palladium platinum telluride PdPt3Te8 (R-3, rhombohedral) by DFT (r2SCAN) (remark: doubtful: differences from other cells or methods may come from unequal k-meshes, smearings or other settings) -> elastic modulus C44 32.37 GPa
zirconium titanium carbide Zr4TiC5 (I4/mmm, tetragonal) by PET-OMat-S (machine-learned potential) -> elastic modulus C44 146.5 GPa, Poisson's ratio (Voigt–Reuss–Hill average) 0.208, longitudinal sound velocity v_l (polycrystalline) 8.250 km/s, transverse sound velocity v_t of the polycrystalline aggregate 5.009 km/s, Debye temperature Θ_D from the average sound velocity 709.0 K
Co4PtAl5 intermetallic (P4/mmm, tetragonal) by PET-OMat-S (machine-learned potential) -> elastic modulus C44 114.6 GPa, Poisson's ratio (Voigt–Reuss–Hill average) 0.282, longitudinal sound velocity v_l (polycrystalline) 6.227 km/s, transverse sound velocity v_t of the polycrystalline aggregate 3.433 km/s, Debye temperature Θ_D from the average sound velocity 494.4 K
MgAg2SiSe4 (I-42m, tetragonal) by SevenNet-l3i5 (machine-learned potential) -> elastic modulus C44 15.63 GPa, Poisson's ratio (Voigt–Reuss–Hill average) 0.379
K2GeF6 (P-3m1) by r2SCAN+D3(BJ) -> elastic modulus C44 15.95 GPa, Poisson's ratio (Voigt–Reuss–Hill average) 0.280, longitudinal sound velocity v_l (polycrystalline) 4.304 km/s, transverse sound velocity v_t of the polycrystalline aggregate 2.378 km/s, Debye temperature Θ_D from the average sound velocity 330.0 K
In3AlAs2Sb2 (P3m1, trigonal) by PET-MAD-S 1.6 (machine-learned potential) -> elastic modulus C44 21.00 GPa, Poisson's ratio (Voigt–Reuss–Hill average) 0.295, empirical-model Hv 3.676 GPa, longitudinal sound velocity v_l (polycrystalline) 3.984 km/s, transverse sound velocity v_t of the polycrystalline aggregate 2.147 km/s, Debye temperature Θ_D from the average sound velocity 229.5 K
In2CS (P-4m2) by PET-OMAD-S+D3(BJ) (machine-learned potential) -> elastic modulus C44 33.80 GPa, Poisson's ratio (Voigt–Reuss–Hill average) 0.326, longitudinal sound velocity v_l (polycrystalline) 4.808 km/s, transverse sound velocity v_t of the polycrystalline aggregate 2.444 km/s, Debye temperature Θ_D from the average sound velocity 300.3 K
Ta4NbMo5 intermetallic (P4/mmm, tetragonal) by MACE-MPA-0 (machine-learned potential) -> elastic modulus C44 47.50 GPa, Poisson's ratio (Voigt–Reuss–Hill average) 0.369, longitudinal sound velocity v_l (polycrystalline) 5.396 km/s, transverse sound velocity v_t of the polycrystalline aggregate 2.456 km/s, Debye temperature Θ_D from the average sound velocity 321.2 K
V2Pt3 intermetallic (I4/mmm, tetragonal) by MACE-MPA-0 (machine-learned potential) -> elastic modulus C44 79.09 GPa, Poisson's ratio (Voigt–Reuss–Hill average) 0.332, longitudinal sound velocity v_l (polycrystalline) 4.748 km/s, transverse sound velocity v_t of the polycrystalline aggregate 2.382 km/s, Debye temperature Θ_D from the average sound velocity 325.7 K
Fe3Pt intermetallic (P63/mmc, hexagonal) by MEAM (force field) -> elastic modulus C44 50.21 GPa, Poisson's ratio (Voigt–Reuss–Hill average) 0.367, longitudinal sound velocity v_l (polycrystalline) 4.823 km/s, transverse sound velocity v_t of the polycrystalline aggregate 2.213 km/s, Debye temperature Θ_D from the average sound velocity 319.2 K
Ta3W4Mo (P4/mmm) by EAM (force field) -> elastic modulus C44 123.4 GPa, Poisson's ratio (Voigt–Reuss–Hill average) 0.307, longitudinal sound velocity v_l (polycrystalline) 4.827 km/s, transverse sound velocity v_t of the polycrystalline aggregate 2.546 km/s, Debye temperature Θ_D from the average sound velocity 332.7 K
copper aluminum telluride CuAlTe2 (I-42d, tetragonal) by hybrid DFT (HSE06) -> elastic modulus C44 34.76 GPa, Poisson's ratio (Voigt–Reuss–Hill average) 0.292, longitudinal sound velocity v_l (polycrystalline) 4.120 km/s, transverse sound velocity v_t of the polycrystalline aggregate 2.232 km/s, Debye temperature Θ_D from the average sound velocity 245.2 K; vs experiment: Debye temperature 303 K (chalcopyrite)
hafnium titanium indium nitride HfTiInN (P-3m1, trigonal) by PET-MAD-S 1.6 (machine-learned potential) -> elastic modulus C44 86.00 GPa, Poisson's ratio (Voigt–Reuss–Hill average) 0.217, longitudinal sound velocity v_l (polycrystalline) 5.056 km/s, transverse sound velocity v_t of the polycrystalline aggregate 3.039 km/s, Debye temperature Θ_D from the average sound velocity 399.8 K
RhPt2Ni2Al5 (P4/mmm) by PET-OMat-S (machine-learned potential) -> elastic modulus C44 89.33 GPa, Poisson's ratio (Voigt–Reuss–Hill average) 0.360, longitudinal sound velocity v_l (polycrystalline) 5.146 km/s, transverse sound velocity v_t of the polycrystalline aggregate 2.405 km/s, Debye temperature Θ_D from the average sound velocity 339.2 K
VCr4Al intermetallic (P4/mmm, tetragonal) by SevenNet-l3i5 (machine-learned potential) -> elastic modulus C44 48.75 GPa, Poisson's ratio (Voigt–Reuss–Hill average) 0.386, longitudinal sound velocity v_l (polycrystalline) 6.280 km/s, transverse sound velocity v_t of the polycrystalline aggregate 2.710 km/s, Debye temperature Θ_D from the average sound velocity 392.1 K
strontium aluminum antimonide Sr6AlSb2 (P-62m, hexagonal) by PET-OMat-S (machine-learned potential) -> elastic modulus C44 21.10 GPa, Poisson's ratio (Voigt–Reuss–Hill average) 0.248, longitudinal sound velocity v_l (polycrystalline) 3.570 km/s, transverse sound velocity v_t of the polycrystalline aggregate 2.067 km/s, Debye temperature Θ_D from the average sound velocity 202.9 K